Simulation summary

With HSE06, we obtain for Sb on Zr's site in Pb2ZrTiO6 [R3m] (remark: this charge state isn't settled) a nearest-neighbour Sb–O distance, charge state +1 of 1.95 Å, an off-center displacement of Sb (charge state +1) of 0.17 Å, a nearest-neighbour Sb–O distance, charge state -1 of 1.99 Å and an off-center displacement of Sb (charge state -1) of 0.28 Å.
Calculations on a Sb substitutional on Mg (Sb_Mg) in magnesium oxide MgO with HSE06 yield a nearest-neighbour Sb–O distance, charge state +3 of 1.98 Å, an off-center displacement of Sb (charge state +3) of 0.01 Å, a nearest-neighbour Sb–O distance, charge state +1 of 2.21 Å, an off-center displacement of Sb (charge state +1) of 0.00 Å, a nearest-neighbour Sb–O distance, charge state 0 of 2.27 Å and an off-center displacement of Sb (charge state 0) of 0.02 Å.
Calculations on a Sb substitutional on Sr (Sb_Sr) in cubic SrTiO3 [Pm-3m, #221] with HSE06 (remark: this charge state isn't settled) yield a nearest-neighbour Sb–O distance, charge state +3 of 2.03 Å, an off-center displacement of Sb (charge state +3) of 0.67 Å, a nearest-neighbour Sb–O distance, charge state +1 of 2.09 Å and an off-center displacement of Sb (charge state +1) of 0.70 Å.
Calculations on a Sb substitutional on Be (Sb_Be) in wurtzite BeO [P63mc, #186] with HSE06 yield a nearest-neighbour Sb–O distance, charge state +3 of 1.86 Å, an off-center displacement of Sb (charge state +3) of 0.22 Å, a nearest-neighbour Sb–O distance, charge state +2 of 1.94 Å, an off-center displacement of Sb (charge state +2) of 0.04 Å, a nearest-neighbour Sb–O distance, charge state +1 of 2.03 Å and an off-center displacement of Sb (charge state +1) of 0.04 Å.
Calculations on a Sb substitutional on Nb (Sb_Nb) in ferroelectric LiNbO3 with HSE06 (remark: this charge state isn't settled) yield a nearest-neighbour Sb–O distance, charge state +4 of 1.88 Å, an off-center displacement of Sb (charge state +4) of 0.20 Å, a nearest-neighbour Sb–O distance, charge state 0 of 1.94 Å, an off-center displacement of Sb (charge state 0) of 0.10 Å, a nearest-neighbour Sb–O distance, charge state -2 of 2.11 Å and an off-center displacement of Sb (charge state -2) of 0.01 Å.
With r2SCAN, we obtain for a Sb substitutional on Si (Sb_Si) in zircon-type HfSiO4 (remark: this charge state isn't settled) a nearest-neighbour Sb–O distance, charge state -3 of 2.01 Å and an off-center displacement of Sb (charge state -3) of 0.89 Å.
With HSE06, we obtain for a Sb substitutional on Hf (Sb_Hf) in ordered Hf0.5Zr0.5O2 [P-1, #2] (atomically ordered alloy) a nearest-neighbour Sb–O distance, charge state +1 of 1.95 Å, an off-center displacement of Sb (charge state +1) of 0.18 Å, a nearest-neighbour Sb–O distance, charge state -1 of 2.02 Å and an off-center displacement of Sb (charge state -1) of 0.18 Å.
With HSE06, we obtain for Sb on Cu's site in Cu2O [Pn-3m] a nearest-neighbour Sb–O distance, charge state -1 of 2.27 Å, an off-center displacement of Sb (charge state -1) of 0.14 Å, a nearest-neighbour Sb–O distance, charge state -2 of 2.24 Å and an off-center displacement of Sb (charge state -2) of 0.45 Å.